DFT results

1. rutile tin dioxide (P42/mnm, #136), lithium interstitial defect (Li_i): r2SCAN with HSE06 band edges + a hydrogenic model with r2SCAN's band mass (remark: a lower state may be missing; the host's gap may be too narrow) (+/0) CTL above the VBM 2.83 eV, (+/0) CTL below the CBM 0.02 eV
2. reaction MoHCp(CO)3* + O* → MoH(CO)3* + cyclo[CH(O)CHCHCHCH]* on Mo(110): rev-vdW-DF2 (remark: this method missed its lab check; only an estimate, as no saddle converged) Ea relative to separately adsorbed reactants 3.03 eV
3. CCCC(a) → CCC(a) + C(a), IrAl(110), Al/Ir termination: RPBE//rev-vdW-DF2 forward barrier Ea,fwd, referenced to the adsorbed reactant 2.39 eV
4. Mo(NtBu)2(NMe2)2 adsorbed on Ru(0001), with a quarter layer of O in hcp hollows (2×2), molecularly adsorbed at 0.57 per nm²: rev-vdW-DF2 (remark: not checked against measurements) adsorbate binding energy Eb (more negative = stronger binding) -2.72 eV
5. the gas-phase reaction Mo(CO)5 + HOSiH2OSiH2OH → MoH(OSiH2OSiH2OH)(CO)5, second reactant: a molecular model of a pair of neighbouring silanols; surface modeled: silica: PBE0-D3(BJ)//ωB97X-D3(BJ) (remark: not checked against measurements; the product's new H bridges the metal and a ligand's carbon) ΔrH(298 K) 24.6 kJ mol⁻¹
6. amorphous SiO2 with 4.1 OH per nm², reaction O-H* + Hf(OiPr)4 → O-Hf(OiPr)3* + iPrOH (Hf(OiPr)4 = tetraisopropoxohafnium) at a full inhibitor layer of bis(dimethylamino)dimethylsilane (bound by SiMe2(NMe2)2 + H* → SiC4H12N* + C2H7N; 2.1 per nm²), 1.45 nm² cell, gas at 10 Pa: transition-state theory on ωB97M-V//r2SCAN+rVV10 (remark: not checked against measurements; an unconfirmed saddle; one patch of a glass that a learned potential made; the slab has a lower form; with estimated vibrations) Arrhenius activation energy of the reaction from the adsorbed state at 250 °C 0.75 eV, log k (base 10, k in s⁻¹) for the surface reaction from the adsorbed state at 250 °C 5.9, log10 of the rate constant of the reverse reaction in s⁻¹ at 250 °C 5.4, log10 of the reaction probability per surface collision at 250 °C -4.6
7. the gas-phase dissociative electron attachment e⁻ + GeHF2 → GeHF + F⁻: ωB97M-V//ωB97X-D3(BJ) (remark: not checked against measurements) minimum energy thermochemically required for the reaction at 0 K 0.43 eV
8. reaction AlF* → Al* + F* on Al-terminated γ-TiAl(110): harmonic transition-state theory on r2SCAN+rVV10//rev-vdW-DF2 (remark: the same calculation in rev-vdW-DF2 missed its lab check on barriers; the saddle has no imaginary mode on a rigid slab; the energy of spin polarization is rev-vdW-DF2's; the slab's lower magnetic state isn't used) log10 kf(200 °C) in s⁻¹ 1.4, log10 kf(300 °C) in s⁻¹ 3.3, log10 kf(400 °C) in s⁻¹ 4.6, log10 kb (s⁻¹ per site, unit coverages) at 300 °C 11.9, log10 of the reactive uptake coefficient per gas-surface collision at T = 300 °C 0.0
9. otherwise H-covered Si(001)-2×1, reaction SiH2CH3* → SiH* + CH4(g) (elimination from an adsorbed fragment; the group's CH3 leaves with one of its own H atoms) at the two atoms of one dimer (Ge-SiH2CH3 and Ge-H), 2.36 nm² cell: r2SCAN+rVV10 ZPE contribution to the activation energy -0.07 eV, zero-point vibrational energy (ZPVE) correction to the reaction energy for forming the separated products -0.02 eV
10. trinickel silicide (Ni3Si) (Pm-3m, #221), oxygen interstitial defect (O_i), lowest-energy site, O coordinated by 1 Si and 3 Ni: r2SCAN meta-GGA smallest ħω of the three localized O modes in a rigid host lattice 71 meV, O LVM energy (middle of 3 modes, fixed host) 71 meV, energy of the highest of the three local vibrational modes of O in a frozen host lattice 85 meV
11. Si2H6 adsorbed on bare NiAl(110), coverage 1.08 per nm², intact: r2SCAN+rVV10 (remark: this method missed its lab check; partly dissociated, with a bond stretched by over 18%) adsorbate binding energy Eb (more negative = stronger binding) -2.30 eV
12. a-InGaZnO4 (cooling rate 3 K/ps), O atom (of a hydroxyl; neighbours Zn at 2.01 Å (which has 4 O), In at 2.28 Å (6 O), In at 2.30 Å (5 O); H at 0.987 Å; 0.99 Å from the defect) at interstitial H (charge +1; as a hydroxyl; nearest metals Zn at 2.4 Å, In at 2.6 Å, In at 2.7 Å, Zn at 2.9 Å and Zn at 3.0 Å): r2SCAN meta-GGA (remark: not checked against measurements; a learned potential made the glass; without the cell's charged background, about 0.2 eV higher per unit of positive charge; with the core hole its sign may differ) initial-state O 1s core-level binding energy shift relative to the O average in the defect-free film 1.25 eV, O 1s binding energy shift without final-state effects, relative to the same atom in the absence of the defect 1.49 eV
13. Si3Ge (P-4m2) at a substitutional Sb doping level of 1.5×10²¹/cm³ (4.17% of Si positions), ordered alloy, periodic array of neutral dopants, site beside 2 Si and 2 Ge, at the undoped r2SCAN lattice, site symmetry mm2, no spin-orbit coupling: LAK on r2SCAN geometries (remark: the same calculation in HSE06 missed its lab check; another form is close in energy, and other methods may prefer it; the sampled k-points may miss some valleys) Fermi energy EF above the valence-band maximum (VBM) 1.380 eV, electron optical effective mass 0.478 m_0, unscreened plasma energy ħω_p 2.08 eV
14. gas-phase dissociative ionization e⁻ + InMe(vinyl) → InMe⁺ + C2H3 + 2 e⁻: ωB97M-V//ωB97X-D3(BJ) (remark: not checked against measurements) minimum energy thermochemically required for the reaction at 0 K 8.86 eV
15. (2×1) reconstruction of clean Si(001), band of the antisymmetric deformation of SiH3 bonded to Si (2 modes per cell) at the reacting site after the step Si2H6(g) → Si2H5* + H* (at neighbouring atoms of two dimers in one row (bare Si and bare Ge)), computational cell 2.4 nm² in area: r2SCAN+rVV10 (remark: not checked against measurements; this method's intensities are noisy on Si and Ge, and weak ones by twofold or more; the product may have lower forms) IR intensity per cell from the dynamic dipole normal to the surface 57 km/mol
16. the reaction Si2H6* → SiH3SiH2* + H* on Si-terminated C54-TiSi2(111) precovered with 10.3 Cl per nm², 1.36 nm² cell: harmonic transition-state theory on optB88-vdW//rev-vdW-DF2 (remark: the same calculation in rev-vdW-DF2 missed its lab check on clean surfaces' barriers; the surface itself rearranges; the layer rearranges into a lower form than its reference; an adsorbed state may be short-lived; it may split as it lands; the layer has a lower arrangement that the search missed; the barrier may be too high, as the path starts above the reactants' lowest state; counts from the reactant's rearranged layer; the top may be too high, as its layer is in a higher form than the reactant's; may include a further rebuilding of the surface) log10 kf(200 °C) in s⁻¹ -5.4, log10 kf(300 °C) in s⁻¹ -2.5, log10 kf(400 °C) in s⁻¹ -0.4